DFT results

CaMgF4 (space group Cmc21)
functional: r2SCAN
minimum Mg–F interatomic distance: 1.92 Å
minimum Ca–F interatomic distance: 2.29 Å

Cs4AcPa3O12 (space group No. 229)
functional: r2SCAN
minimum Pa–O interatomic distance: 2.05 Å
minimum Ac–O interatomic distance: 2.47 Å
minimum Cs–O interatomic distance: 3.20 Å